With PET-OMAD-S (machine-learned potential), we obtain for PtZnSn2 [P-3m1] an E_form of -0.36 eV per atom.
Calculations on Al2 As1 P1 [Pmn2₁, #31] with rSCAN (remark: doubtful) yield a mh* (harmonic average over directions) of 0.454 m_0.
With PBEsol, we obtain for the (010) surface of Zn2SiO4 [Pbam] (4.7 Å film) an average nearest-neighbor distance ⟨dNN⟩ of 1.819 angstrom, a separation of the film's two opposite outermost atomic planes of 2.986 angstrom and a minimum nearest-neighbour distance of 1.780 angstrom.
Calculations on rutile TiO2 [P42/mnm] with LDA yield a calculated largest energy gap near the Fermi level of 1.776 eV and a calculated energy of the lowest unoccupied state relative to the highest occupied state of 1.776 eV. As measured, it has a band gap of 3.0 eV (rutile, direct).
With PBEsol, we obtain for a neutral P vacancy (next to 2 Al and 2 In) in indium aluminum phosphide InAl₂P₃ [Imm2, #44] (30-atom host supercell) a calculated largest energy gap near the Fermi level of 0.918 eV and a calculated energy of the lowest unoccupied state relative to the highest occupied state of 0.000 eV.
With PBE, we obtain for a sheet of IrAsI [P3m1] (2 layers) (remark: doubtful) a work function Φ of 4.32 eV.
Calculations on a (112̄0) slab of tantalum carbide TaC [P6₃/mmc, #194] (3.7 Å thick) with PBE yield a calculated bandgap of 0.00 eV.
With PBEsol, we obtain for a neutral Ru interstitial in LaRu2As2 [I4/mmm] (25-atom cell) a density of electronic states g(E) within roughly 0.4 eV on either side of the Fermi level of 0.476 states/eV per atom.